Calculated properties

PBEsol gives K2TlTaSe4 (I-42m) an elastic modulus C11 of 36.28 GPa, an elastic modulus C12 of 6.69 GPa, an elastic modulus C13 of 6.85 GPa, an elastic modulus C33 of 56.66 GPa and an elastic modulus C44 of -0.80 GPa.
r2SCAN gives InAl3P4 (Amm2) a cell length a of 3.943 Å, a b lattice parameter of 7.889 Å, a c of 11.15 Å, a crystallographic density D_x of 3.061 g/cm^3 and a mean nearest-neighbour (NN) spacing of 2.386 Å.